Simulation summary

copper dialuminide (I4/mcm, #140), migration of the sulfur interstitial by PBEsol on rescaled r2SCAN geometries (remark: not checked against measurements) => Em along [001] (no ZPE) 1.03 eV, diffusion barrier along [001] with r2SCAN zero-point correction 1.00 eV